Calculated properties

At the r2SCAN+rVV10 level, the (01-14) surface plane of Cd2ZnTe2Se (No. 156) shows a γ_surf of 0.41 J/m².
According to r2SCAN+rVV10, the (11-1) surface of C6H14N4 (P21/c) has a γ_surf of 0.23 J/m².
According to r2SCAN+DMFT at 600 K, the nickel vanadium oxide NiVO4 (No. 63) (double counting: following, bands: r2scan, kelvin: 600) has a smaller of the magnetic-ion shares of the valence and conduction band edge states in DMFT, taken as 0 when no gap exists or a wide band sets it of 0.00 %.
According to DFT-HSE06, the titanium vanadium oxide Ti2V4O9 (No. 165) has a calculated VBM–CBM gap of 1.77 eV.